## SiHI2 adsorbed on Si/Ti-terminated C54-TiSi2(131) (axes a < b < c)
rev-vdW-DF2 results
remark: some starts fell apart, so it may be short-lived
nearest surface Ti distance from adsorbate I: 2.71 Å
nearest surface Ti distance from adsorbate Si: 2.52 Å
shortest bond between an Si atom of the adsorbate and an Si atom of the surface: 2.88 Å
d$_{max}$(I-Si) within the adsorbate: 2.89 Å
intramolecular Si–H bond length of the adsorbed species: 1.50 Å